Crystal, Symmetry, Case, Method, Remark, Result
"hydroxylated monoclinic HfO2(001), with 7.6 bridging OH per nm²", -, "O atom (in C4H13HfN2O; bonded to H and Hf, and to Hf of the surface) of the adsorbed product of the step O-Hf(NMe2)3* + H2O → O-Hf(NMe2)2(OH)* + HNMe2 (earlier: Hf(NMe2)4 binds at O-H and loses NMe2 as HNMe2), coverage 0.95 per nm²", PBEsol ΔSCF on r²SCAN+rVV10 geometries, not checked against measurements; the product may have lower forms, core-level O 1s binding-energy shift (relative to O bonded to 2 H in gaseous H2O) -2.98 eV
a-In–Ga–Zn–O with cation ratio In:Ga:Zn = 3:1:1, -, "O atom (of a hydroxyl; neighbours Zn at 2.01 Å (which has 4 O), In at 2.12 Å (4 O), Zn at 2.18 Å (5 O); H at 1.013 Å; 1.01 Å from the defect) at interstitial H (charge -1; as a hydroxyl; nearest metals In at 2.3 Å, Zn at 2.3 Å, Zn at 2.6 Å, In at 2.7 Å and In at 2.8 Å)", r²SCAN ΔSCF, "a learned potential made the glass; it may ionize in a larger cell; metals trap two of the electrons, and in HSE06 such forms are almost never as stable as charge +1; without the cell's charged background, about 0.2 eV higher per unit of positive charge", core-level O 1s binding-energy shift (relative to its element's mean in the defect-free film) 1.49 eV
Al2O3 on Si(001), -, O atom (bonded to 1 Si at 1.58 Å and 1 Al at 1.77 Å with an angle of 148°; 3.0 Å from the defect's centre; 0.2 Å into the amorphous Al2O3 from the interface) at a Si dangling bond (backed by two Si and one O) with P in place of the Si (charge -2; 0.5 Å into the Si from the interface) in a stack, r²SCAN ΔSCF on HSE06 geometries, atoms' shifts narrowly missed their lab check; one small model of the interface; includes a wider rearrangement of the stack; the defect has rebonded away from its first site, core-level O 1s binding-energy shift (relative to the same atom without the defect) -1.99 eV
a-In–Ga–Zn–O with cation ratio In:Ga:Zn = 1:1:4, -, "O atom (neighbours Ga at 1.85 Å (which has 4 O), Zn at 1.94 Å (4 O), In at 2.13 Å (3 O); 2.68 Å from the defect) at an O vacancy holding one H (charge -1; as H on metal; the missing O was bonded to 1 In and 2 Zn; nearest metals Zn at 1.6 Å, Zn at 1.8 Å, In at 1.8 Å, Zn at 2.8 Å and In at 2.9 Å)", r²SCAN ΔSCF, "not checked against measurements; a learned potential made the glass; metals trap two of the electrons, and in HSE06 such forms are almost never as stable as charge +1; without the cell's charged background, about 0.2 eV higher per unit of positive charge", core-level O 1s binding-energy shift (relative to its element's mean in the defect-free film) -0.39 eV
a-Hf₀.₅Zr₀.₅O₂ on a-SiO₂, -, O atom (bonded to 3 Hf at 2.00 to 2.21 Å; 3.5 Å from the defect's centre; 4.4 Å into the amorphous Hf0.5Zr0.5O2 from the interface) at interstitial H (charge -1; 3.0 Å into the amorphous Hf0.5Zr0.5O2 from the interface) in a stack, PBEsol ΔSCF on HSE06 geometries, atoms' shifts narrowly missed their lab check; one small model of the interface, core-level O 1s binding-energy shift (relative to the mean line inside the amorphous Hf0.5Zr0.5O2 without the defect) -0.45 eV; initial-state part of the O 1s shift (relative to the mean line inside the amorphous Hf0.5Zr0.5O2 without the defect) -0.56 eV; final-state (screening) part of the O 1s shift (relative to the mean line inside the amorphous Hf0.5Zr0.5O2 without the defect) 0.11 eV
β-Ga2O3, C2/m, "Zr on Ga's site next to interstitial H, charge 0, on the Ga site with 6 O at 1.94 to 2.07 Å, atom: O with 3 Ga at 1.87 to 1.88 Å, 2.3 Å from the defect", HSE06 ΔSCF on r²SCAN geometries, such values missed their lab check, core-level O 1s binding-energy shift (relative to the same site in the perfect crystal) -0.46 eV; core-level O 1s binding-energy shift (relative to the mean over O's sites in the perfect crystal) -0.33 eV
amorphous oxide of In and Ga in the atomic ratio 1:5, -, "O atom (neighbours Ga at 1.86 Å (which has 4 O), Ga at 1.92 Å (3 O), Ga at 1.98 Å (5 O); 2.4 Å from the defect) at an O vacancy (charge 0; the missing O was bonded to 1 In and 2 Ga; nearest metals In at 1.4 Å, Ga at 1.5 Å, Ga at 2.5 Å, In at 3.4 Å and Ga at 3.6 Å)", LAK ΔSCF on r²SCAN geometries, not checked against measurements; a learned potential made the glass, core-level O 1s binding-energy shift (relative to its element's mean in the defect-free film) 0.10 eV
a-In–Ga–Zn–O with cation ratio In:Ga:Zn = 1:4:1, -, "O atom (neighbours Ga at 1.79 Å (which has 4 O), Ga at 1.84 Å (4 O), Ga at 1.93 Å (5 O); 2.23 Å from the defect) at an O vacancy (charge +2; the missing O was bonded to 3 Ga; nearest metals Ga at 2.4 Å, Ga at 2.7 Å, Ga at 2.9 Å, Ga at 3.3 Å and Ga at 3.5 Å)", r²SCAN ΔSCF, "not checked against measurements; a learned potential made the glass; without the cell's charged background, about 0.2 eV higher per unit of positive charge", core-level O 1s binding-energy shift (relative to its element's mean in the defect-free film) 1.01 eV
amorphous oxide of Ga and Zn in the atomic ratio 5:1, -, "O atom (neighbours Ga at 1.84 Å (which has 4 O), Ga at 1.95 Å (4 O), Ga at 2.09 Å (4 O); 1.99 Å from the defect) at an O vacancy (charge +2; the missing O was bonded to 3 Ga; nearest metals Ga at 1.7 Å, Ga at 2.4 Å, Ga at 2.7 Å, Ga at 2.9 Å and Ga at 3.2 Å)", HSE06 ΔSCF on r²SCAN geometries, "not checked against measurements; a learned potential made the glass; without the cell's charged background, about 0.2 eV higher per unit of positive charge", core-level O 1s binding-energy shift (relative to its element's mean in the defect-free film) 0.56 eV
"bare θ-TaN(0001), ending in Ta", -, "O atom (in C6MoO6; bonded to C, and to 3 Ta of the surface; one of 2 alike) of reacted Mo(CO)6 (split into C5MoO5 (on Ta) and CO (on Ta)), adsorbed at an areal density of 1.12/nm²", r²SCAN ΔSCF on r²SCAN+rVV10 geometries, "not checked against measurements; the surface is metastable, as it has a lower form; other products may be lower", "core-level O 1s binding-energy shift (relative to O bonded to C in gaseous hexacarbonylmolybdenum, after adding the adsorbate-free surface's work function) -2.11 eV; initial-state part of the O 1s shift (relative to O bonded to C in gaseous hexacarbonylmolybdenum, after adding the adsorbate-free surface's work function) 0.81 eV; final-state (screening) part of the O 1s shift (relative to O bonded to C in gaseous hexacarbonylmolybdenum, after adding the adsorbate-free surface's work function) -2.92 eV"
GaN/SiO₂ heterostructure formed on the polar surfaces of GaN, -, O atom (bonded to 2 Si at 1.63 Å with an angle of 139°; 2.1 Å from the defect's centre; 4.7 Å into the amorphous SiO2 from the interface at the N face (000-1) of GaN) at an O vacancy (charge 0; 4.1 Å into the amorphous SiO2 from the interface at the N face (000-1) of GaN) in a stack, PBEsol ΔSCF on HSE06 geometries, atoms' shifts narrowly missed their lab check; one small model of the interface, core-level O 1s binding-energy shift (relative to the mean line inside the amorphous SiO2 without the defect) -0.23 eV; initial-state part of the O 1s shift (relative to the mean line inside the amorphous SiO2 without the defect) 0.07 eV; final-state (screening) part of the O 1s shift (relative to the mean line inside the amorphous SiO2 without the defect) -0.30 eV
amorphous Al₂O₃ film with Mo(110) top and bottom electrodes and 6.2 × 10¹⁴ cm⁻² of extra oxygen, -, O atom (bonded to 3 Al at 1.76 to 1.83 Å; 2.5 Å from the defect's centre; 3.3 Å into the amorphous Al2O3 from the electrode's outer plane) at an O vacancy (3.7 Å into the amorphous Al2O3 from the electrode's outer plane) in a stack, PBEsol ΔSCF on r²SCAN geometries, "atoms' shifts narrowly missed their lab check; one small model of the interface; the stack has a lower, rebuilt form; the shift's zero is unsure by a few tenths of an eV", core-level O 1s binding-energy shift (relative to the mean line 3 to 5.5 Å from the metal in the amorphous Al2O3 without the defect) 0.15 eV; initial-state part of the O 1s shift (relative to the mean line 3 to 5.5 Å from the metal in the amorphous Al2O3 without the defect) 0.32 eV; final-state (screening) part of the O 1s shift (relative to the mean line 3 to 5.5 Å from the metal in the amorphous Al2O3 without the defect) -0.17 eV
amorphous oxide of Ga and Zn in the atomic ratio 2:1, -, "O atom (of a hydroxyl; neighbours Ga at 1.87 Å (which has 4 O), Zn at 2.06 Å (4 O), Ga at 2.32 Å (6 O); H at 0.979 Å; 0.98 Å from the defect) at an O vacancy holding two H (charge +2; as one H on metal and a hydroxyl; the missing O was bonded to 2 Ga and 1 Zn; nearest metals Ga at 1.7 Å, Zn at 2.0 Å, Ga at 2.5 Å, Zn at 2.9 Å and Ga at 3.1 Å)", r²SCAN ΔSCF, "a learned potential made the glass; includes a lasting rearrangement of the glass; without the cell's charged background, about 0.2 eV higher per unit of positive charge", core-level O 1s binding-energy shift (relative to its element's mean in the defect-free film) 1.72 eV
a-Al₂O₃ on bixbyite-type In₂O₃(001), -, O atom (bonded to 1 W at 1.76 Å and 1 In at 2.25 Å with an angle of 146°; bonded to the added W; 0.6 Å into the bixbyite In2O3 from the interface) at W on In's site with added H (charge +4; at the interface) in a stack, r²SCAN ΔSCF on HSE06 geometries, atoms' shifts narrowly missed their lab check; one small model of the interface; includes a wider rearrangement of the stack; a final state kept from drawing electrons into an empty level, core-level O 1s binding-energy shift (relative to the same atom without the defect) 2.48 eV
baddeleyite (zirconia), -, "La_Zr–Hᵢ pair, charge 0, atom: O with 2 Zr at 1.99 to 2.10 Å and 1 La at 2.25 Å, 2.3 Å from the defect", PBEsol ΔSCF on r²SCAN geometries, such values missed their lab check, core-level O 1s binding-energy shift (relative to the same site in the perfect crystal) -0.32 eV; core-level O 1s binding-energy shift (relative to the mean over O's sites in the perfect crystal) -0.54 eV
a-HfO₂ on a-Al₂O₃, -, "O atom (bonded to 1 H at 1.01 Å, 1 Al at 1.88 Å and 2 Hf at 2.33 to 2.47 Å; bonded to the added H; 1.1 Å into the amorphous HfO2 from the interface) at interstitial H (charge +1; 0.7 Å into the amorphous HfO2 from the interface) in a stack", HSE06 ΔSCF, atoms' shifts narrowly missed their lab check; one small model of the interface; includes a wider rearrangement of the stack, core-level O 1s binding-energy shift (relative to the mean line inside the amorphous HfO2 without the defect) 2.04 eV